PBEsol ΔSCF on r²SCAN+rVV10 geometries run on hydroxylated (0001) surface of α-Al₂O₃ with a bridging OH density of 15.3 nm⁻², C atom (in a molecule with no bond to the surface; bonded to N and 3 C; one of 2 alike) of intact adsorbed W(NtBu)2(NMe2)2, coverage 0.73 × 10¹⁴ cm⁻² (remark: not checked against measurements) finished: core-level C 1s binding-energy shift (relative to C bonded to N and 3 C in gaseous W(NtBu)2(NMe2)2) = -0.68 eV
r²SCAN ΔSCF on r²SCAN+rVV10 geometries run on Si(100)-(2×1) slab with one OH at the same end of every dimer in a row and one H at the opposite end, C atom (in a molecule with no bond to the surface; bonded to N and 2 C; C-N 1.36 Å, C-C 1.39 to 1.41 Å) of intact adsorbed benzotriazole, coverage 0.85 × 10¹⁴ cm⁻² (remark: not checked against measurements; the surface is metastable, as it has a lower form) finished: core-level C 1s binding-energy shift (relative to C bonded to N and 2 C in gaseous benzotriazole, 1.36, 1.39 and 1.41 Å from its heavy neighbours) = -0.56 eV, initial-state part of the C 1s shift (relative to C bonded to N and 2 C in gaseous benzotriazole, 1.36, 1.39 and 1.41 Å from its heavy neighbours) = 0.62 eV, final-state (screening) part of the C 1s shift (relative to C bonded to N and 2 C in gaseous benzotriazole, 1.36, 1.39 and 1.41 Å from its heavy neighbours) = -1.18 eV
PBEsol ΔSCF on r²SCAN+rVV10 geometries run on hydroxyl-covered monoclinic HfO₂(-111) with OH densities of 2.3 nm⁻² (terminal) and 2.3 nm⁻² (bridging), C atom (bonded to 3 H and Si; one of 6 alike) of intact adsorbed SiMe3(NHSiMe3), coverage 0.76 × 10¹⁴ cm⁻² (remark: not checked against measurements) finished: core-level C 1s binding-energy shift (relative to C bonded to 3 H and Si in gaseous SiMe3(NHSiMe3)) = -0.33 eV
HSE06 ΔSCF on r²SCAN+rVV10 geometries run on bare anatase TiO2(101), C atom (bonded to O and 2 C; one of 2 alike) of intact adsorbed acetylacetone (enol), coverage 0.86 per nm² (remark: not checked against measurements; less sure, as electrons probably drifted into a level that the hole pulls down) finished: ΔEB(C 1s) relative to C bonded to O and 2 C in the free Hacac molecule, C–O 1.25 Å, C–C 1.43–1.50 Å = 0.44 eV
PBEsol ΔSCF on r²SCAN+rVV10 geometries run on pristine β-Si₃N₄(10-10), C atom (bonded to 3 H and O) of intact adsorbed MeOH, coverage 0.76 × 10¹⁴ cm⁻² (remark: not checked against measurements; less sure, as electrons probably drifted into a level that the hole pulls down) finished: C 1s binding energy shift relative to C bonded to 3 H and O in gas-phase methanol = 1.31 eV
PBEsol ΔSCF on r²SCAN+rVV10 geometries run on pristine p(2×2)-reconstructed Ge(100) with buckled dimers, C atom (bonded to H and 2 C; one of 5 alike) of intact adsorbed aniline, coverage 0.78 × 10¹⁴ cm⁻² (remark: not checked against measurements; less sure, as electrons probably drifted into a level that the hole pulls down) finished: C 1s BE shift vs. C bound to H and 2 C in aniline vapor, averaged over 5 such atoms = -0.08 eV
RPBE ΔSCF on r²SCAN+rVV10 geometries run on bare Ta(110), C atom (in C14H17Ru; bonded to 3 C and Ru; one of 2 alike) of reacted Ru(EtCp)2 (split into C14H17Ru (on Ta) and H (on Ta)), coverage 0.81 per nm² (remark: not checked against measurements; other products may be lower) finished: core-level C 1s binding-energy shift (relative to C bonded to 3 C and Ru in gaseous Ru(EtCp)2, after adding the adsorbate-free surface's work function) = -0.69 eV
PBEsol ΔSCF on HSE06 geometries run on SiO₂ (nitrided) on SiC (4H polytype, (11-20) plane), C atom (bonded to 4 Si at 1.83 to 1.91 Å; 2.2 Å from the defect's centre; 2.2 Å into the 4H-SiC from the interface) at interstitial H (charge -1; 3.7 Å into the 4H-SiC from the interface) in a stack (remark: atoms' shifts narrowly missed their lab check; one small model of the interface) finished: C 1s core-level shift relative to the same atom in the defect-free structure = -0.62 eV, C 1s ΔBE, initial-state part (with defect minus without, same atom) = -0.60 eV, C 1s ΔBE, final-state part (with defect minus without, same atom) = -0.02 eV
PBEsol ΔSCF on r²SCAN+rVV10 geometries run on pristine Mo(110), C atom (bonded to 2 H and 2 C) of intact adsorbed Si(nPr)(OMe)3, coverage 0.65 × 10¹⁴ cm⁻² (remark: not checked against measurements; at best metastable, as a reacted form is lower; the hole is probably overscreened in this small cell; a charge-transfer final state, so the main line may lie higher) finished: core-level C 1s binding-energy shift (relative to C bonded to 2 H and 2 C in gaseous Si(nPr)(OMe)3, after adding the adsorbate-free surface's work function) = 0.63 eV
PBEsol ΔSCF on r²SCAN+rVV10 geometries run on α-cristobalite SiO2(101) with 4.9 single silanols per nm², C atom (in C2H3Cl2HfO2; bonded to 3 H and C) of the adsorbed product of the step O-HfCl3* + AcOH → O-HfCl2(OAc)* + HCl (earlier: HfCl4 binds at O-H and loses Cl as HCl), coverage 0.61 per nm² (remark: not checked against measurements; the product may have lower forms) finished: ΔEB(C 1s) relative to C coordinated by 3 H and one C in AcOH gas = -0.31 eV
all-electron r²SCAN ΔSCF on r²SCAN+rVV10 geometries run on gaseous methanesulfonic acid (MeSO3H), C atom (bonded to 3 H and S), molecule in vacuo finished: C 1s core-level shift with respect to C bound to 4 H atoms in gaseous CH₄ = 1.28 eV
r²SCAN ΔSCF on r²SCAN+rVV10 geometries run on clean TiN(100) surface, C atom (in CH3AlCl; bonded to 3 H and Al) of the adsorbed product of the step AlMe2Cl → AlMeCl* + Me*, coverage 0.86 × 10¹⁴ cm⁻² (remark: not checked against measurements; the program warned about the relaxation's electronic state; the product may have lower forms) finished: ΔBE(C 1s) vs. C bonded to 3 H and Al in AlMe2Cl(g) (adsorbate-free surface work function added) = -2.95 eV, initial-state part of the C 1s shift (relative to C bonded to 3 H and Al in gaseous AlMe2Cl, after adding the adsorbate-free surface's work function) = -0.62 eV, final-state (screening) part of the C 1s shift (relative to C bonded to 3 H and Al in gaseous AlMe2Cl, after adding the adsorbate-free surface's work function) = -2.33 eV
CCSD(T) with a fixed core hole on r²SCAN+rVV10 geometries run on gaseous 1,2,4-triazole, C atom (bonded to H and 2 N; C-N 1.32 to 1.34 Å), molecule in vacuo finished: C 1s core-level shift with respect to C bound to 4 H atoms in gaseous CH₄ = 2.01 eV
RPBE ΔSCF on r²SCAN+rVV10 geometries run on pristine Pt(111), C atom (bonded to 3 H and N; one of 2 alike) of intact adsorbed SiMe3(NMe2), coverage 0.94 × 10¹⁴ cm⁻² (remark: not checked against measurements) finished: core-level C 1s binding-energy shift (relative to C bonded to 3 H and N in gaseous SiMe3(NMe2), after adding the adsorbate-free surface's work function) = -0.58 eV
PBEsol ΔSCF on r²SCAN+rVV10 geometries run on clean RuAl(110) surface, C atom (bonded to H and 2 C, and to Ru of the surface; one of 4 alike) of intact adsorbed aniline, coverage 1.00 × 10¹⁴ cm⁻² (remark: not checked against measurements) finished: core-level C 1s binding-energy shift (relative to C bonded to H and 2 C in gaseous aniline, a mean over 4 such atoms, after adding the adsorbate-free surface's work function) = -0.83 eV
r²SCAN ΔSCF on r²SCAN+rVV10 geometries run on fluorinated wurtzite ZnO(10-10), with 11.9 F per nm², C atom (bonded to 3 H and C) of intact adsorbed acetic acid, coverage 0.75 per nm² (remark: not checked against measurements; the surface is metastable, as it has a lower form) finished: ΔEB(C 1s) relative to C coordinated by 3 H and one C in AcOH gas = -0.08 eV, initial-state contribution to the C 1s core-level shift relative to C bonded to 3 H and C in gas-phase AcOH = 1.04 eV, relaxation contribution to the C 1s chemical shift, referenced to carbon bonded to 3 H and one C in the free AcOH molecule = -1.12 eV